{"compound": "atomic O on the Ni/Si-terminated NiSi(111) surface", "system": "axes b < a < c, the most weakly bound atom of an adsorbed layer of 10.4 O atoms/nm² (8 per cell), with the others left on the surface, most stable site", "method": "rev-vdW-DF2", "remark": "the layer reconstructs the surface, and other reconstructions may be lower", "largest displacement of a host atom (in the cell, from all its O atoms together) [Å]": 1.93, "strain energy of the host lattice (in the cell, from all its O atoms together) [eV]": 4.84}
{"compound": "S adsorbed on Cu(111)", "system": "S coverage 2.0 atoms/nm², lowest-energy site", "method": "rev-vdW-DF2", "largest displacement of a host atom [Å]": 0.10, "strain energy of the host lattice [eV]": 0.09}
{"compound": "subsurface interstitial O under the Al-terminated Al3Ta(110) surface", "system": "the most weakly bound atom of an adsorbed layer of 4.3 O atoms/nm² (3 per cell), with the others left on the surface, most stable site 2.15 to 5 Å deep", "method": "rev-vdW-DF2", "largest displacement of a host atom (in the cell, from all its O atoms together) [Å]": 0.21, "strain energy of the host lattice (in the cell, from all its O atoms together) [eV]": 0.84}
{"compound": "the transition state for diffusion of O into the Si-terminated CoSi2(111) surface", "system": "2.0 O atoms/nm², between its most stable site on the surface and that up to 2.58 Å deep", "method": "rev-vdW-DF2", "largest displacement of a host atom [Å]": 0.72, "strain energy of the host lattice [eV]": 1.98}